Calculated properties

r2SCAN on r2SCAN+rVV10 geometries run on clean (-111)-oriented monoclinic HfO2 surface, surface Hf atom (bonded to 6 O, and to O of the adsorbate; 1.3 Å below the adsorbate-free surface's top heavy atom; one of 2 alike) beside reacted HCOOH (split into CHO2 (on Hf) and H (on O)), areal coverage of 0.76 per square nanometer (remark: other products may be lower) finished: Bader charge of Hf (ground state) = 2.66 e, Bader charge of Hf (with the core hole, counting its charge) = 2.80 e, range of the initial-state Hf 4f7/2 shifts over the like atoms (highest less lowest) = 0.13 eV